Nb3In [Pm-3n], Hf substituting for Nb, 1 in 24; BLYP (remark: doubtful: it includes the strain energy of another functional's geometry); energy of substitution -0.19 eV
Zr3Zn4Se [I4/mcm], Fe substituting for Zn, 1 in 16; PBEsol (remark: doubtful); energy of substitution 0.75 eV
RuTi₂ [No. 139], point defect Ta_Ti, 1 in 18; PBEsol; energy of substitution 0.10 eV
Al₅Mo [No. 15], point defect Fe_Al (next to 9 Al and 3 Mo), 1 in 30; r2SCAN; energy of substitution 0.31 eV
GeSi₅ [No. 3], point defect In_Ge, 1 in 8; r2SCAN+rVV10+SOC (remark: doubtful: it includes the strain energy of another functional's geometry); energy of substitution 1.29 eV
Sc2ZnGa [P4/mmm], Sn substituting for Ga, 1 in 8; r2SCAN+SOC (remark: doubtful: it includes the strain energy of another functional's geometry); energy of substitution 0.21 eV
Nb₂HfN₃ [No. 187], point defect C_N (site 1 of 3), 1 in 24; PET-OMat-S (machine-learned potential); energy of substitution 1.28 eV
BiInMg₁₄ [No. 187], point defect Ag_Mg (next to 1 Bi, 1 In and 10 Mg), 1 in 42; PBEsol; energy of substitution -0.23 eV
B2 rhodium aluminide, point defect Re_Al, 1 in 16; SevenNet-0 (machine-learned potential); energy of substitution 3.38 eV
Zn₄Cd₂S₃Se₃ [No. 25], point defect As_Se (site 2 of 3), 1 in 6; PET-MAD-S 1.6+D3(BJ) (machine-learned potential); energy of substitution 1.96 eV
TiSnBa₂O₆ [No. 225], point defect Ga_Ti, 1 in 4; MS1 (remark: doubtful: it includes the strain energy of another functional's geometry); energy of substitution 6.45 eV
ZB indium phosphide, point defect Ta_In, 1 in 16; MS-B86bl (remark: doubtful: it includes the strain energy of another functional's geometry); energy of substitution 1.63 eV
fluorite-type mercuric fluoride, point defect Zn_Hg, 1 in 16; PBEsol; energy of substitution -2.24 eV
Hf6MnSn2 [P-62m], Bi substituting for Sn, 1 in 6; TM (remark: doubtful: it includes the strain energy of another functional's geometry); energy of substitution 0.67 eV
Li2MnBr4 [Cmmm], Cd substituting for Li, 1 in 8; r2SCAN (remark: doubtful); energy of substitution 3.32 eV
RhIrY₂ [No. 225], point defect Pt_Ir, 1 in 8; optB88-vdW (remark: doubtful: it includes the strain energy of another functional's geometry); energy of substitution -0.70 eV
Zn₂Rh₄HfSi [No. 123], point defect As_Si, 1 in 4; HSE06; energy of substitution 1.37 eV
FeRbCs₂F₆ [No. 225], point defect Co_Fe, 1 in 4; r2SCAN (remark: doubtful: it includes the strain energy of another functional's geometry); energy of substitution 1.94 eV
TlBaAs [No. 156], point defect Zn_Tl, 1 in 9; SevenNet-l3i5 (machine-learned potential); energy of substitution -0.33 eV
CaPtF6 [R-3], Cd substituting for Ca, 1 in 4; r2SCAN+D3(BJ)-ATM; energy of substitution 5.40 eV
ordered In₀.₂₅Al₀.₇₅P [No. 6], point defect Si_Al (site 2 of 3), 1 in 12; PET-OMat-S (machine-learned potential); energy of substitution 1.18 eV
Ge₅Si [No. 4], point defect Al_Ge (site 2 of 5), 1 in 20; r2SCAN; energy of substitution 0.41 eV
ScAgSe2 [R3m], S substituting for Se (6-fold site), 1 in 14; r2SCAN; energy of substitution -0.29 eV
Nb₅Se₄ [No. 87], point defect N_Se, 1 in 12; r2SCAN; energy of substitution 0.98 eV